Relaxed structures from a DFT study of C on As's site at the Al core of the 30° Shockley partial in AlAs (F-43m)

They can include metastable forms and reference structures, such as a clean host or a free molecule. Learned potentials proposed many of the starting structures, and made any amorphous part.

The defect in the dipole's cell (Al288As287C, charge +1), relaxed in r2SCAN:
576
Lattice="21.4726 -19.6914 0.9582 20.3661 19.6914 -0.876 0 0 16.0645" pbc="T T T"
As 12.509 9.431 -0.376
Al 28.772 10.225 -0.312
Al 14.84 10.259 -0.263
As 14.857 12.734 -0.258
As 17.212 6.149 -0.2
As 24.185 6.132 -0.164
Al 19.537 6.956 -0.166
Al 26.493 6.952 -0.224
As 19.509 9.413 -0.186
As 26.464 9.405 -0.231
Al 21.83 10.226 -0.18
As 21.832 12.683 -0.151
Al 17.201 13.519 -0.167
Al 24.146 13.499 -0.18
As 21.945 2.856 -0.077
Al 17.282 3.693 -0.129
Al 24.252 3.677 -0.104
As 17.268 15.979 -0.083
As 24.168 15.957 -0.108
Al 19.6 16.81 -0.057
Al 15.238 0.419 0.045
As 12.992 -0.461 0.129
As 19.771 -0.413 0.062
Al 22.082 0.401 0.051
Al 19.905 -2.869 0.174
Al 26.924 -2.873 0.239
Al 13.016 -2.925 0.281
As 29.34 -6.956 0.391
As 31.688 -3.612 0.381
Al 10.745 -6.312 0.462
Al 31.668 -6.098 0.482
As 10.779 -3.9 0.468
As 8.404 -7.024 0.592
Al 6.101 -2.904 0.706
Al 34.051 -2.877 0.774
As 6.142 -0.43 0.845
Al 3.901 0.441 0.947
As 34.325 -0.413 0.964
As 41.215 -0.414 1.035
Al 38.899 0.417 1.059
As 4.23 2.884 1.199
Al 6.591 3.684 1.27
Al 34.613 3.726 1.362
As 6.65 6.145 1.373
Al 32.262 0.634 1.495
As 34.595 6.175 1.475
As 32.281 3.013 1.635
Al 8.996 6.932 1.557
Al 11.343 10.26 1.616
As 11.437 2.82 1.667
As 13.702 6.145 1.713
Al 29.962 6.983 1.653
As 29.946 9.43 1.677
As 9.592 -0.616 1.756
Al 13.76 3.685 1.79
Al 27.708 3.694 1.822
As 27.663 6.146 1.779
Al 16.032 6.969 1.792
Al 23.02 6.951 1.841
As 16.011 9.433 1.76
As 22.99 9.407 1.825
Al 18.344 10.235 1.818
Al 25.304 10.22 1.785
As 18.357 12.695 1.844
As 25.297 12.675 1.812
As 18.455 2.866 1.903
As 25.419 2.855 1.91
Al 20.773 3.68 1.917
As 20.704 6.136 1.851
Al 20.682 13.512 1.864
As 20.734 15.973 1.943
Al 23.054 16.804 1.926
Al 25.59 0.403 2.036
Al 21.064 -15.991 2.147
As 16.308 -0.413 2.108
As 23.282 -0.422 2.062
As 30.197 -0.42 2.07
Al 11.783 0.404 2.056
Al 18.612 0.413 2.066
As 18.741 -16.819 2.17
As 21.137 -13.53 2.235
Al 23.462 -12.71 2.249
As 21.087 -3.69 2.189
Al 16.44 -2.871 2.214
Al 23.405 -2.878 2.197
Al 16.537 -12.696 2.281
As 16.533 -10.241 2.321
As 23.49 -10.247 2.282
Al 18.847 -9.424 2.279
Al 25.819 -9.433 2.329
As 18.825 -6.965 2.267
As 25.817 -6.968 2.305
Al 14.183 -6.168 2.348
Al 21.143 -6.149 2.254
As 14.141 -3.709 2.309
As 28.117 -3.685 2.292
Al 30.456 -2.881 2.344
Al 28.147 -6.154 2.377
Al 9.564 -3.019 2.394
As 30.492 -10.28 2.474
Al 11.897 -9.455 2.459
As 11.882 -7.009 2.494
As 32.833 -6.95 2.524
Al 7.24 -6.211 2.61
Al 35.175 -6.157 2.718
As 7.253 -3.759 2.665
Al 7.49 0.412 2.735
As 35.22 -3.687 2.8
Al 37.578 -2.891 2.885
As 2.815 -0.422 2.958
Al 0.518 0.419 3
As 37.746 -0.426 3.071
Al 35.479 0.46 3.062
As 7.814 2.822 3.264
As 35.664 2.897 3.397
Al 33.451 6.973 3.514
Al 10.184 3.591 3.608
As 10.177 6.075 3.595
As 12.508 9.419 3.648
Al 31.095 3.778 3.666
As 31.123 6.208 3.657
Al 12.507 6.942 3.7
Al 28.782 10.235 3.696
As 14.942 2.861 3.838
As 17.204 6.146 3.818
As 24.19 6.135 3.848
Al 26.497 6.96 3.791
As 19.509 9.414 3.83
As 26.471 9.414 3.782
Al 14.841 10.242 3.764
Al 21.831 10.229 3.836
As 14.86 12.71 3.784
Al 24.159 13.51 3.835
As 21.948 2.857 3.933
As 28.846 2.886 3.853
Al 17.272 3.685 3.891
Al 24.251 3.68 3.91
Al 19.533 6.954 3.852
As 21.84 12.691 3.863
Al 17.197 13.513 3.854
As 17.247 15.976 3.936
As 24.213 15.975 3.906
Al 29.003 0.45 4.046
Al 19.581 16.803 3.961
As 19.803 -0.419 4.066
As 26.732 -0.429 4.085
Al 15.086 0.412 4.083
Al 22.103 0.403 4.053
As 22.208 -16.814 4.152
Al 17.62 -15.984 4.199
Al 24.542 -15.987 4.17
As 17.61 -3.698 4.217
As 24.585 -3.696 4.229
Al 19.917 -2.875 4.188
As 12.748 -0.428 4.192
As 17.668 -13.524 4.284
As 24.619 -13.527 4.261
Al 19.986 -12.704 4.252
Al 26.954 -12.715 4.33
As 20.001 -10.243 4.286
Al 15.378 -9.437 4.343
Al 22.323 -9.427 4.287
As 15.355 -6.983 4.339
As 22.309 -6.967 4.271
Al 17.664 -6.156 4.278
Al 24.634 -6.158 4.3
Al 12.958 -2.884 4.301
Al 26.91 -2.886 4.271
As 13.072 -10.275 4.429
As 26.989 -10.249 4.351
As 29.336 -6.96 4.413
As 31.685 -3.623 4.426
Al 29.325 -9.438 4.459
Al 10.691 -6.154 4.486
Al 31.668 -6.117 4.51
As 10.646 -3.663 4.498
As 8.397 -7.003 4.604
Al 6.17 -2.902 4.718
Al 34.047 -2.885 4.813
As 6.416 -0.434 4.812
Al 4.068 0.411 4.934
As 34.306 -0.412 5.094
As 41.181 -0.423 5.064
Al 38.889 0.422 5.118
As 4.255 2.867 5.206
Al 6.606 3.673 5.269
As 6.657 6.137 5.378
Al 34.598 3.761 5.462
As 34.592 6.199 5.52
Al 8.999 6.932 5.568
Al 11.343 10.262 5.635
Al 32.252 0.657 5.666
As 11.395 2.791 5.709
As 32.267 3.037 5.678
As 13.691 6.127 5.737
Al 29.954 6.998 5.685
As 29.943 9.441 5.689
Al 13.739 3.66 5.817
As 27.656 6.155 5.797
Al 16.024 6.959 5.814
As 16.008 9.426 5.788
As 22.99 9.402 5.839
Al 18.342 10.232 5.835
Al 25.304 10.213 5.801
As 25.293 12.667 5.831
As 18.463 2.865 5.915
As 25.402 2.856 5.929
Al 20.779 3.678 5.932
Al 27.685 3.706 5.865
As 20.707 6.134 5.865
Al 23.023 6.947 5.857
As 18.358 12.693 5.861
Al 20.683 13.512 5.878
Al 23.057 16.809 5.928
Al 18.629 0.411 6.05
As 20.736 15.974 5.951
As 16.331 -0.421 6.061
As 23.246 -0.427 6.086
As 30.172 -0.422 6.096
Al 25.54 0.402 6.071
As 18.734 -16.814 6.202
Al 21.059 -15.987 6.171
As 21.081 -3.694 6.212
Al 16.441 -2.878 6.213
Al 23.397 -2.882 6.22
As 21.133 -13.527 6.254
Al 16.54 -12.689 6.313
Al 23.457 -12.704 6.268
As 16.532 -10.236 6.348
As 23.487 -10.243 6.299
Al 18.847 -9.423 6.301
Al 25.817 -9.432 6.349
As 18.822 -6.965 6.291
As 25.814 -6.968 6.324
Al 14.188 -6.176 6.347
Al 21.139 -6.152 6.275
As 14.143 -3.718 6.285
As 28.11 -3.686 6.317
Al 11.657 0.391 6.274
Al 11.901 -9.47 6.44
As 11.886 -7.022 6.438
Al 28.144 -6.155 6.402
Al 30.448 -2.884 6.395
As 30.493 -10.281 6.49
As 32.833 -6.949 6.551
Al 7.237 -6.225 6.637
Al 9.537 -3.015 6.63
Al 35.173 -6.146 6.748
As 7.232 -3.778 6.717
As 35.209 -3.677 6.843
Al 37.57 -2.887 6.915
As 2.837 -0.414 6.911
Al 0.53 0.418 6.989
Al 7.362 0.438 6.953
As 37.731 -0.424 7.115
As 9.537 -0.608 7.251
Al 35.45 0.437 7.257
As 7.777 2.858 7.3
As 35.655 2.887 7.458
Al 10.163 3.612 7.638
As 10.171 6.092 7.614
Al 33.437 6.996 7.561
Al 31.09 3.785 7.732
As 31.113 6.22 7.68
Al 12.505 6.952 7.719
As 12.51 9.43 7.668
Al 28.774 10.221 7.718
As 17.214 6.148 7.833
Al 26.494 6.952 7.819
As 19.511 9.412 7.845
As 26.465 9.404 7.801
Al 14.84 10.262 7.786
As 14.857 12.736 7.818
As 14.966 2.861 7.851
As 28.837 2.889 7.867
Al 17.285 3.692 7.904
Al 24.252 3.674 7.941
As 24.186 6.13 7.868
Al 19.539 6.955 7.866
Al 21.832 10.224 7.851
As 21.832 12.682 7.878
Al 17.201 13.521 7.871
Al 24.147 13.497 7.85
As 24.168 15.956 7.921
As 21.945 2.854 7.956
As 17.265 15.979 7.952
Al 19.596 16.811 7.976
As 19.771 -0.415 8.093
As 26.702 -0.426 8.089
Al 15.24 0.418 8.078
Al 22.083 0.399 8.087
Al 28.971 0.448 8.071
As 22.214 -16.815 8.165
Al 17.606 -15.989 8.238
Al 24.55 -15.989 8.176
As 17.593 -3.69 8.236
As 24.582 -3.697 8.246
Al 19.904 -2.871 8.207
As 12.995 -0.462 8.161
As 17.668 -13.529 8.309
As 24.623 -13.528 8.269
Al 19.984 -12.706 8.274
Al 26.96 -12.722 8.34
As 20.003 -10.246 8.305
Al 22.323 -9.429 8.306
As 22.31 -6.969 8.289
Al 24.633 -6.157 8.319
Al 17.653 -6.149 8.297
Al 13.017 -2.926 8.312
Al 26.905 -2.878 8.297
As 26.992 -10.254 8.366
Al 15.368 -9.427 8.366
As 15.34 -6.97 8.36
As 29.338 -6.958 8.432
As 13.053 -10.241 8.455
Al 29.326 -9.435 8.476
Al 10.746 -6.314 8.491
Al 31.667 -6.093 8.531
As 10.78 -3.902 8.498
As 31.691 -3.609 8.458
As 8.405 -7.027 8.62
Al 6.101 -2.905 8.736
Al 34.055 -2.816 8.87
As 6.142 -0.431 8.873
Al 3.902 0.443 8.975
As 41.212 -0.414 9.082
As 34.237 -0.383 9.233
Al 38.893 0.41 9.159
As 4.233 2.886 9.229
Al 6.593 3.688 9.301
As 6.653 6.15 9.406
Al 34.55 3.718 9.528
As 34.591 6.173 9.542
Al 8.998 6.941 9.591
As 11.439 2.82 9.699
As 32.239 2.993 9.686
As 13.704 6.144 9.747
Al 29.956 7 9.715
As 29.943 9.444 9.714
Al 11.346 10.284 9.654
As 9.592 -0.616 9.784
Al 13.762 3.684 9.822
As 27.662 6.146 9.821
Al 16.034 6.965 9.826
As 16.017 9.428 9.798
Al 18.347 10.234 9.85
Al 25.305 10.219 9.819
As 25.298 12.674 9.843
As 18.458 2.864 9.936
Al 27.715 3.691 9.906
As 20.706 6.135 9.884
Al 23.023 6.949 9.876
As 22.991 9.405 9.857
As 18.362 12.693 9.876
Al 20.685 13.51 9.895
As 30.108 -0.415 10.05
As 25.42 2.856 9.955
Al 20.776 3.678 9.953
As 20.738 15.97 9.971
Al 23.056 16.803 9.956
As 16.311 -0.413 10.141
As 23.267 -0.423 10.107
Al 11.783 0.404 10.087
Al 18.616 0.411 10.101
Al 25.572 0.402 10.107
As 18.738 -16.823 10.227
Al 21.059 -15.992 10.19
As 21.081 -3.692 10.223
Al 16.441 -2.871 10.247
Al 23.398 -2.879 10.236
As 21.137 -13.532 10.271
Al 16.529 -12.698 10.336
Al 23.462 -12.71 10.284
As 23.49 -10.248 10.316
Al 18.845 -9.425 10.316
As 18.823 -6.967 10.302
As 25.815 -6.97 10.34
Al 21.139 -6.15 10.289
As 14.142 -3.707 10.34
As 28.111 -3.686 10.332
As 16.532 -10.242 10.36
Al 25.818 -9.432 10.364
Al 14.183 -6.167 10.381
Al 28.144 -6.145 10.418
Al 9.563 -3.019 10.424
Al 30.438 -2.828 10.413
Al 32.271 0.64 10.355
As 30.498 -10.269 10.509
Al 11.896 -9.452 10.492
As 11.882 -7.005 10.524
As 32.844 -6.922 10.567
Al 7.241 -6.213 10.64
As 7.253 -3.761 10.694
Al 35.171 -6.082 10.783
Al 7.491 0.413 10.763
As 35.21 -3.608 10.907
Al 37.579 -2.869 10.924
As 2.829 -0.424 10.988
Al 0.536 0.418 11.035
As 37.711 -0.415 11.145
As 7.815 2.824 11.295
Al 35.338 0.259 11.495
As 35.641 2.791 11.49
Al 10.185 3.593 11.639
As 10.18 6.079 11.627
Al 33.436 6.997 11.562
Al 31.165 3.786 11.745
As 31.117 6.225 11.708
Al 12.508 6.947 11.732
As 12.511 9.425 11.679
Al 28.78 10.242 11.735
As 17.208 6.141 11.85
Al 26.499 6.961 11.832
As 26.471 9.416 11.818
Al 14.843 10.25 11.793
As 14.868 12.718 11.811
As 14.943 2.86 11.871
As 28.897 2.865 11.894
Al 17.274 3.682 11.924
As 24.191 6.136 11.885
Al 19.535 6.954 11.884
As 19.512 9.413 11.861
Al 21.834 10.229 11.868
As 21.843 12.69 11.895
Al 17.204 13.517 11.886
Al 24.161 13.51 11.867
As 24.214 15.975 11.937
As 21.951 2.858 11.972
Al 24.257 3.679 11.954
As 17.261 15.97 11.964
Al 19.588 16.798 11.992
As 19.805 -0.417 12.106
As 26.75 -0.416 12.139
Al 15.086 0.411 12.115
Al 22.105 0.404 12.101
Al 29.065 0.4 12.112
As 22.219 -16.813 12.185
Al 24.55 -15.982 12.201
Al 19.917 -2.873 12.224
As 12.747 -0.428 12.224
Al 17.571 -16.025 12.257
As 17.661 -13.551 12.324
As 24.628 -13.52 12.293
Al 19.975 -12.716 12.287
As 19.999 -10.251 12.32
Al 22.32 -9.43 12.32
As 22.308 -6.969 12.304
Al 17.665 -6.152 12.312
Al 24.633 -6.155 12.333
As 17.611 -3.695 12.251
As 24.582 -3.695 12.262
Al 12.958 -2.883 12.333
Al 26.905 -2.871 12.305
Al 26.962 -12.701 12.362
As 27.006 -10.231 12.383
Al 15.378 -9.429 12.379
As 15.356 -6.976 12.372
As 29.376 -6.914 12.441
As 31.802 -3.484 12.445
As 13.071 -10.255 12.465
Al 29.342 -9.401 12.49
Al 10.69 -6.15 12.517
Al 31.706 -5.994 12.531
As 10.645 -3.659 12.53
As 8.396 -6.998 12.639
Al 6.171 -2.903 12.749
As 6.424 -0.435 12.844
Al 34.185 -2.391 12.905
Al 32.671 0.487 12.94
Al 4.079 0.412 12.965
As 41.217 -0.432 13.097
Al 38.922 0.389 13.14
C 34.441 -0.415 13.166
As 4.261 2.869 13.237
Al 6.61 3.677 13.3
As 6.662 6.143 13.409
Al 34.575 3.784 13.487
As 34.597 6.221 13.55
Al 9.002 6.942 13.597
As 11.394 2.791 13.74
As 32.335 2.885 13.677
Al 29.955 7.007 13.72
As 29.941 9.449 13.729
Al 11.346 10.285 13.657
Al 13.738 3.659 13.848
As 13.692 6.126 13.766
As 27.662 6.147 13.832
Al 16.025 6.956 13.842
As 16.012 9.421 13.811
Al 25.303 10.216 13.834
As 18.462 2.865 13.948
Al 27.719 3.69 13.877
As 20.706 6.136 13.899
Al 23.022 6.949 13.889
As 22.989 9.405 13.873
Al 18.344 10.23 13.866
As 18.362 12.69 13.892
As 25.292 12.67 13.865
Al 20.686 13.51 13.911
As 25.422 2.857 13.967
Al 20.777 3.68 13.965
As 20.741 15.97 13.985
Al 23.06 16.808 13.961
As 16.329 -0.419 14.095
As 23.264 -0.421 14.131
As 30.453 -0.333 14.08
Al 18.626 0.412 14.085
Al 25.568 0.402 14.113
As 18.754 -16.837 14.229
Al 21.062 -15.988 14.2
As 21.084 -3.69 14.246
Al 16.441 -2.875 14.246
As 21.138 -13.528 14.285
Al 16.54 -12.684 14.342
Al 23.46 -12.7 14.299
As 23.493 -10.239 14.33
Al 18.85 -9.419 14.333
As 18.825 -6.962 14.323
Al 21.142 -6.148 14.307
As 14.142 -3.714 14.318
As 28.14 -3.664 14.333
Al 23.401 -2.877 14.252
Al 11.655 0.391 14.307
As 16.537 -10.231 14.379
Al 25.823 -9.422 14.378
As 25.828 -6.958 14.352
Al 14.187 -6.171 14.38
Al 28.159 -6.13 14.419
Al 30.466 -2.782 14.354
As 30.499 -10.269 14.518
Al 11.896 -9.456 14.473
As 11.884 -7.01 14.471
As 32.838 -6.922 14.562
Al 7.236 -6.223 14.672
Al 35.168 -6.098 14.743
Al 9.536 -3.014 14.664
As 7.231 -3.776 14.751
As 35.227 -3.623 14.817
Al 35.346 0.273 14.796
Al 37.591 -2.871 14.939
As 2.853 -0.416 14.944
Al 0.55 0.417 15.016
Al 7.361 0.438 14.987
As 37.709 -0.416 15.109
As 9.536 -0.607 15.287
As 7.776 2.859 15.332
As 35.662 2.766 15.405
Al 31.153 3.739 15.644
As 10.171 6.092 15.643
Al 33.434 7.015 15.567
Al 10.162 3.612 15.669
As 31.129 6.189 15.696
Al 12.504 6.952 15.745
As 14.964 2.862 15.883
As 28.883 2.879 15.89
Al 29.101 0.432 15.994
As 26.795 -0.416 16.116
As 22.223 -16.815 16.194
Al 17.58 -16.023 16.236
Al 24.555 -15.988 16.207
As 17.666 -13.551 16.329
As 24.626 -13.527 16.3
Al 19.979 -12.714 16.3
As 20.004 -10.251 16.334
Al 22.325 -9.428 16.336
As 22.316 -6.966 16.319
Al 24.641 -6.151 16.345
Al 17.655 -6.147 16.328
As 17.594 -3.688 16.269
As 24.597 -3.69 16.275
Al 26.962 -12.721 16.371
As 26.994 -10.252 16.396
Al 15.369 -9.423 16.393
As 15.341 -6.966 16.391
As 13.051 -10.227 16.484
Al 29.328 -9.434 16.504
